Calculated properties

Calculations on CH$_3$N(CH$_3$)CH$_2$CH adsorbed on the Co/Si-terminated CoSi$_2$(110) surface with rev-vdW-DF2 yield a minimum adsorbate–surface C–Si distance of 1.92 Å, a minimum adsorbate–surface N–Co distance of 2.19 Å, an intra-adsorbate C–C bond length of 1.52 Å and a maximum C-N bond length within the adsorbate of 1.51 Å.
With rev-vdW-DF2, we obtain for HCHO/NiSi$_2$(111) (Si-terminated, Si precoverage 15.6 nm⁻²) (lateral cell area: 1.15 nm²) (remark: the surface itself rearranges; the layer rearranges into a lower form than its reference) a minimum adsorbate–surface C–Si distance of 1.94 Å, a minimum adsorbate–surface O–Si distance of 1.72 Å, a r(C–H) within the adsorbate of 1.10 Å and a r(C–O) within the adsorbate of 1.45 Å.